The reaction GeH4(g) + NH2* → NH(GeH3)* + H2(g) (exchange with a surface group; the two bonds swap partners) at a surface In atom on otherwise hydrogen-covered InN(0001) surface (3/4 ML H, with an H-terminated In neighbour, 1.30 nm² supercell) was studied in HSE06-D3(BJ)//r2SCAN+rVV10 (remark: not checked against measurements; the surface rearranged as it relaxed), where its adsorption energy before reaction (negative if bound) equals -0.63 eV, its reaction energy (from the separated reactants to the separated products) equals 0.27 eV, its reaction energy (from the separated reactants to the adsorbed products, before desorption) equals 0.25 eV and its desorption energy of the gaseous product equals 0.02 eV. Within rev-vdW-DF2//r2SCAN+rVV10, the ligand transfer F* + TiCl4 → Cl* + TiFCl3, which hands Cl to a top La atom (originally bonded to 9 F; already with 1 Cl in place of as many F) on LaF₃ surface with (0001) orientation (1.33 nm² slab cell) (remark: not checked against measurements; other bonds change too) is found to have an adsorption energy before reaction (negative if bound) of -0.97 eV, a reaction energy (from the separated reactants to the separated products) of -0.28 eV, a reaction energy (from the separated reactants to the adsorbed products, before desorption) of -1.22 eV and a desorption energy of the gaseous product of 0.94 eV. Within RPBE//r2SCAN+rVV10, the reaction Mg-O-H* + SiMe3(NMe2) → Mg-O-SiMe3* + HNMe2 (next cycle's ligand exchange; following O-H* + MgCp2 → O-Mg(C5H5)* + CpH and then O-Mg(C5H5)* + H2O → O-Mg(OH)* + CpH; the grafted Mg is bonded to two O and one OH of the surface) on SiO₂(101) (α-cristobalite, 4.9 single silanols/nm²) (A_cell = 1.63 nm²) (remark: not checked against measurements; the reference surface relaxed to a lower form; the starting fragment isn't quite the equation's) is found to have an adsorption energy before reaction (negative if bound) of -0.27 eV. The reaction O-GaMe2* + H2O → O-GaMe(OH)* + CH4 (co-reactant's ligand exchange; following O-H* + GaMe3 → O-GaMe2* + CH4; the grafted Ga is bonded to one O and one OH of the surface) on hydroxylated Al₂O₃(0001) of the α phase, with 15.3 bridging OH groups per nm² (A_cell = 1.37 nm²) was studied in RPBE//r2SCAN+rVV10 (remark: not checked against measurements; includes a rearrangement of the surface), where its adsorption energy before reaction (negative if bound) equals -0.24 eV. Within ωB97M-V//r2SCAN+rVV10, the reaction SiH4(g) → SiH3* + H* (dissociative adsorption) at two atoms of one trimer (bare As and bare As) on clean GaAs(111)B-(2×2) surface (in-plane supercell area 1.66 nm²) (remark: not checked against measurements) is found to have an adsorption energy before reaction (negative if bound) of -0.31 eV. The reaction SiHCl3(g) → SiHCl2* + Cl* (dissociative adsorption; SiHCl2 goes to the Ge atom and Cl to the B atom) at the two atoms of one dimer (bare Ge and bare B) on hydrogen-passivated (2×1) reconstruction of the germanium (001) surface, outside the reaction site (in-plane supercell area 2.56 nm²) was studied in HSE06-D3(BJ)//r2SCAN+rVV10 with a ωB97M-V cluster correction (remark: not checked against measurements), where its adsorption energy before reaction (negative if bound) equals -0.52 eV. The etch step (*N)2(*NH)Si(CF3) + H2O(g) → (*N)2(*NH)Si(OH) + CHF3(g) (H2O replacing CF3) on β-Si3N4(0001) with 6.0 NH2 and 6.0 NH per nm² (1.50 nm² cell) was studied in r2SCAN+rVV10 (remark: not checked against measurements), where its adsorption energy before reaction (negative if bound) equals -0.54 eV and its reaction energy (from the separated reactants to the separated products) equals -1.47 eV. The reaction H2S(g) → SH* + H* (dissociative adsorption; SH goes to the Ge adatom and H to the Ge rest atom) at an adatom and the nearest rest atom (bare Ge and bare Ge) on unpassivated Ge(111)-2×2 surface with germanium adatoms (in-plane supercell area 1.66 nm²) was studied in rev-vdW-DF2//r2SCAN+rVV10 (remark: not checked against measurements), where its adsorption energy before reaction (negative if bound) equals -0.27 eV and its reaction energy (from the separated reactants to the product) equals -0.84 eV.